DFT results

Task: estimate the DFT (r2SCAN) result for CoPd5CuGaS2 (I-4m2).
Answer: bulk modulus 136 GPa